CdHg₃Se₂S₂ (space group Cmm2)
functional: DFT-PBEsol
formation energy referenced to the P4̄3m phases of CdHg₃Se₄ and CdHg₃S₄: 4.941 meV/atom